Compound & Symmetry & Case & Theory & Remark & Co-O bond length (4 nearest O atoms) [angstrom] & Co–O distance (5th nearest O atom) [angstrom] & Co–O distance (6th nearest O atom) [angstrom] \\
\hline
rhombohedral IGZO (ZnInGaO4) & #160 & Co_In, ordered structure, charge state +1, 1 unpaired electron & PBEsol & its small supercell probably lowers the symmetry & 1.94 & 1.96 & 1.97 \\